Relaxed structures from a DFT study of N on S's site next to Ta on W's site in WS2 (P63/mmc); 2H polytype, at the measured lattice

They can include metastable forms, forms that only their symmetry keeps from distorting, and reference structures, such as a clean host or a free molecule. Many lattices were held, and may come from another functional. Learned potentials proposed many of the starting structures, and made any amorphous part.

A supercell with the defect (1 N, 47 S, 1 Ta and 23 W atoms, charge -1, net moment 1 μB), relaxed in r2SCAN:
72
Lattice="-9.459 5.4612 0 -9.459 -5.4612 0 3.153 0 12.323" pbc="T T T"
S -7.878 -4.555 1.523
S -12.608 -1.827 1.526
S -9.454 -1.827 1.525
S -6.301 -1.826 1.526
S -3.15 -1.828 1.529
S -14.183 0.904 1.525
S -11.031 0.905 1.526
S -7.878 0.904 1.524
S -4.724 0.904 1.526
S -1.571 0.908 1.529
S -9.453 3.633 1.524
S -6.3 3.634 1.522
W -9.451 -3.648 3.093
W -6.301 -3.649 3.091
W -14.184 -0.917 3.091
W -11.03 -0.917 3.09
W -7.877 -0.916 3.09
W -4.724 -0.917 3.092
W -1.569 -0.917 3.09
W -12.607 1.813 3.093
W -9.452 1.815 3.091
W -6.301 1.815 3.091
W -3.147 1.814 3.093
W -7.876 4.544 3.086
S -7.877 -4.563 4.657
S -12.608 -1.825 4.656
S -9.454 -1.826 4.655
S -6.302 -1.828 4.655
S -3.146 -1.825 4.656
S -14.185 0.903 4.656
S -11.029 0.904 4.655
S -7.878 0.905 4.655
S -4.726 0.905 4.656
S -1.57 0.903 4.657
S -9.449 3.638 4.656
S -6.305 3.637 4.657
S -9.444 -3.671 7.675
S -6.339 -3.685 7.679
S -14.198 -0.889 7.657
S -11.024 -0.899 7.657
S -7.885 -0.915 7.66
S -4.732 -0.919 7.656
S -1.54 -0.901 7.674
S -12.604 1.833 7.659
S -6.325 1.823 7.657
S -3.159 1.827 7.661
S -9.432 1.879 7.678
N -7.914 4.575 8.239
W -12.606 -1.806 9.217
W -9.458 -1.817 9.222
W -6.313 -1.828 9.222
W -3.151 -1.812 9.22
W -14.181 0.927 9.225
W -11.027 0.929 9.219
W -7.888 0.905 9.227
W -4.733 0.906 9.217
W -1.588 0.922 9.229
Ta -6.382 3.691 9.241
W -7.907 -4.621 9.267
W -9.404 3.708 9.263
S -9.469 -3.628 10.794
S -6.314 -3.641 10.785
S -14.164 -0.89 10.795
S -11.03 -0.897 10.777
S -7.884 -0.917 10.784
S -4.731 -0.913 10.778
S -1.588 -0.9 10.793
S -12.604 1.832 10.784
S -9.459 1.837 10.785
S -6.306 1.796 10.795
S -3.166 1.832 10.781
S -7.914 4.575 10.968

A supercell with the defect (1 N, 47 S, 1 Ta and 23 W atoms, charge -1, net moment 1 μB), relaxed in HSE06:
72
Lattice="-9.459 5.4612 0 -9.459 -5.4612 0 3.153 0 12.323" pbc="T T T"
S -7.878 -4.555 1.536
S -12.608 -1.826 1.539
S -9.454 -1.826 1.538
S -6.301 -1.826 1.538
S -3.15 -1.827 1.541
S -14.183 0.905 1.538
S -11.031 0.905 1.538
S -7.878 0.905 1.537
S -4.724 0.905 1.539
S -1.571 0.908 1.541
S -9.453 3.634 1.537
S -6.3 3.635 1.535
W -9.452 -3.647 3.093
W -6.302 -3.648 3.091
W -14.185 -0.917 3.092
W -11.03 -0.916 3.091
W -7.877 -0.916 3.091
W -4.725 -0.916 3.093
W -1.57 -0.916 3.09
W -12.607 1.814 3.093
W -9.453 1.815 3.091
W -6.301 1.815 3.091
W -3.148 1.815 3.094
W -7.876 4.545 3.087
S -7.877 -4.562 4.645
S -12.608 -1.824 4.645
S -9.454 -1.826 4.644
S -6.302 -1.827 4.644
S -3.147 -1.825 4.644
S -14.186 0.904 4.645
S -11.029 0.905 4.644
S -7.878 0.906 4.644
S -4.726 0.906 4.645
S -1.57 0.904 4.646
S -9.45 3.638 4.644
S -6.305 3.637 4.645
S -9.446 -3.67 7.687
S -6.338 -3.684 7.691
S -14.193 -0.887 7.668
S -11.024 -0.899 7.669
S -7.885 -0.917 7.671
S -4.732 -0.92 7.668
S -1.542 -0.9 7.686
S -12.602 1.833 7.67
S -6.325 1.817 7.668
S -3.159 1.827 7.672
S -9.431 1.876 7.69
N -7.914 4.575 8.248
W -12.605 -1.807 9.217
W -9.457 -1.818 9.222
W -6.313 -1.829 9.222
W -3.15 -1.813 9.22
W -14.179 0.928 9.224
W -11.027 0.929 9.219
W -7.889 0.903 9.227
W -4.732 0.904 9.217
W -1.588 0.922 9.229
Ta -6.383 3.69 9.239
W -7.907 -4.623 9.265
W -9.403 3.708 9.261
S -9.469 -3.63 10.781
S -6.313 -3.643 10.772
S -14.162 -0.889 10.782
S -11.03 -0.897 10.764
S -7.884 -0.919 10.773
S -4.731 -0.914 10.766
S -1.587 -0.9 10.78
S -12.602 1.833 10.772
S -9.457 1.838 10.772
S -6.306 1.794 10.782
S -3.167 1.832 10.769
S -7.916 4.576 10.955

A supercell with the defect (1 N, 47 S, 1 Ta and 23 W atoms, charge -1, net moment 1 μB), relaxed in PBEsol:
72
Lattice="-9.459 5.4612 0 -9.459 -5.4612 0 3.153 0 12.323" pbc="T T T"
S -7.877 -4.557 1.521
S -12.606 -1.83 1.526
S -9.453 -1.829 1.525
S -6.3 -1.828 1.525
S -3.15 -1.83 1.527
S -14.182 0.902 1.525
S -11.03 0.902 1.525
S -7.877 0.902 1.523
S -4.723 0.902 1.525
S -1.571 0.906 1.526
S -9.453 3.631 1.521
S -6.298 3.632 1.521
W -9.451 -3.65 3.092
W -6.3 -3.651 3.09
W -14.183 -0.92 3.09
W -11.029 -0.92 3.091
W -7.876 -0.918 3.091
W -4.723 -0.919 3.093
W -1.569 -0.919 3.089
W -12.606 1.81 3.093
W -9.451 1.812 3.09
W -6.3 1.812 3.09
W -3.146 1.811 3.094
W -7.875 4.542 3.085
S -7.876 -4.564 4.655
S -12.607 -1.827 4.658
S -9.453 -1.829 4.656
S -6.301 -1.83 4.657
S -3.145 -1.827 4.657
S -14.185 0.901 4.658
S -11.028 0.902 4.657
S -7.876 0.904 4.657
S -4.726 0.903 4.658
S -1.568 0.9 4.658
S -9.449 3.635 4.654
S -6.303 3.634 4.655
S -9.446 -3.665 7.675
S -6.339 -3.68 7.68
S -14.195 -0.886 7.657
S -11.025 -0.896 7.656
S -7.885 -0.914 7.66
S -4.734 -0.917 7.655
S -1.545 -0.899 7.674
S -12.604 1.835 7.659
S -6.325 1.822 7.657
S -3.161 1.831 7.661
S -9.433 1.879 7.679
N -7.916 4.578 8.243
W -12.606 -1.802 9.217
W -9.46 -1.815 9.223
W -6.313 -1.826 9.222
W -3.153 -1.809 9.221
W -14.18 0.929 9.225
W -11.028 0.932 9.22
W -7.888 0.906 9.228
W -4.734 0.907 9.217
W -1.59 0.925 9.229
Ta -6.381 3.692 9.242
W -7.908 -4.618 9.266
W -9.406 3.711 9.262
S -9.471 -3.627 10.794
S -6.314 -3.64 10.785
S -14.163 -0.887 10.796
S -11.031 -0.894 10.778
S -7.885 -0.916 10.785
S -4.732 -0.911 10.779
S -1.589 -0.897 10.793
S -12.604 1.835 10.784
S -9.459 1.84 10.785
S -6.306 1.798 10.796
S -3.168 1.835 10.781
S -7.916 4.578 10.969

A supercell with the defect (1 N, 47 S, 1 Ta and 23 W atoms, charge -1, net moment 1 μB), relaxed in RPBE:
72
Lattice="-9.459 5.4612 0 -9.459 -5.4612 0 3.153 0 12.323" pbc="T T T"
S -7.878 -4.558 1.507
S -12.608 -1.829 1.509
S -9.454 -1.829 1.509
S -6.301 -1.828 1.509
S -3.15 -1.83 1.512
S -14.184 0.902 1.509
S -11.031 0.903 1.509
S -7.878 0.903 1.508
S -4.724 0.903 1.509
S -1.571 0.906 1.512
S -9.453 3.632 1.508
S -6.3 3.633 1.506
W -9.451 -3.651 3.094
W -6.302 -3.651 3.092
W -14.185 -0.92 3.092
W -11.03 -0.919 3.091
W -7.877 -0.918 3.091
W -4.724 -0.919 3.092
W -1.569 -0.919 3.091
W -12.607 1.81 3.093
W -9.452 1.813 3.092
W -6.301 1.813 3.091
W -3.147 1.812 3.094
W -7.876 4.542 3.088
S -7.877 -4.565 4.676
S -12.608 -1.827 4.673
S -9.454 -1.828 4.672
S -6.302 -1.829 4.673
S -3.147 -1.827 4.673
S -14.186 0.901 4.674
S -11.029 0.902 4.673
S -7.878 0.904 4.673
S -4.726 0.903 4.673
S -1.57 0.901 4.675
S -9.449 3.636 4.675
S -6.306 3.635 4.676
S -14.195 -0.886 7.639
S -11.024 -0.896 7.64
S -7.884 -0.914 7.644
S -4.732 -0.917 7.639
S -12.603 1.835 7.642
S -6.324 1.823 7.639
S -3.16 1.83 7.644
S -9.446 -3.666 7.657
S -6.338 -3.681 7.662
S -1.543 -0.898 7.656
S -9.432 1.878 7.661
N -7.914 4.577 8.217
W -12.606 -1.803 9.217
W -9.458 -1.816 9.222
W -6.312 -1.826 9.222
W -3.151 -1.809 9.221
W -14.179 0.929 9.225
W -11.027 0.931 9.219
W -7.888 0.907 9.227
W -4.734 0.908 9.217
W -1.589 0.925 9.229
Ta -6.377 3.69 9.239
W -7.907 -4.616 9.263
W -9.407 3.709 9.259
S -9.47 -3.627 10.81
S -6.313 -3.639 10.802
S -14.163 -0.887 10.812
S -11.03 -0.895 10.794
S -7.884 -0.916 10.802
S -4.731 -0.911 10.796
S -1.588 -0.898 10.81
S -12.603 1.835 10.801
S -9.458 1.839 10.801
S -6.306 1.798 10.813
S -3.167 1.835 10.798
S -7.914 4.577 10.976
